Crystal  Symmetry  Method  Maximum on-site magnetic moment [μ_B]  Saturation magnetization [T]  abs(P(EF)) [%]  Ferromagnetic stabilization energy relative to the lowest competing magnetic order [meV per magnetic atom]
Zr3Ti3MnSb2  P-62m  DFT (r2SCAN)  2.93  0.00  0.00  -6